Calculated properties

Compound & Symmetry & Case & Method & Remark & Result \\
\hline
gas-phase dissociative ionization e⁻ + ZnCl(NMe2) → ZnCl + NMe2⁺ (rearranged) + 2 e⁻ & - & - & ωB97M-V//ωB97X-D3(BJ) & not checked against measurements & 0 K thermochemical limit for the reaction 8.58 eV \\
F-covered Ti(0001) (7.6 F atoms per nm² on the terrace) & - & etch step *TiF2 + *F → TiF3(g) (the Ti is an adatom, and takes F from the terrace), 1.19 nm² cell & transition-state theory on r²SCAN+rVV10 & not checked against measurements; a higher saddle may lie on the way; r2SCAN+rVV10's magnetism here may be an artefact; the products lie above the transition state & log10 of the rate constant for crossing the barrier (in s⁻¹) at 25 °C -2.3; log10 of the rate constant for crossing the barrier (in s⁻¹) at 250 °C 4.4; log10 of the rate constant for crossing the barrier (in s⁻¹) at 600 °C 8.0 \\
cubic ordered Mg$_{0.25}$Zn$_{0.75}$Se & P$\bar{4}$3m, cubic & interstitial Si (Si$_\text{i}$), an ordered alloy & G0W0@r²SCAN + r²SCAN relaxation energies & a lower state may be missing; a charge may not be stable; the host's gap may be too narrow; not converged with the cell's size; not checked against measurements & (0/-1) level relative to the valence band maximum 3.02 eV \\
amorphous SiO$_2$ surface model (OH coverage = 4.1 nm⁻²) & - & band of the O-H stretch of hydrogen-bonded OH bonded to Si (the highest in wavenumber of 3 such; one mode per cell) at the reacting site before the step O-H* + (O)2Hf(NEtMe)2* → (O)3Hf(NEtMe)* + HNEtMe (earlier: Hf(NEtMe)4 binds at O-H and loses NEtMe as HNEtMe, then the grafted group loses NEtMe as HNEtMe to another O-H), 1.5 nm² cell & rev-vdW-DF2 & one small patch, and a learned potential made the glass & mean bond length ⟨r⟩ of the stretching bonds 0.982 Å \\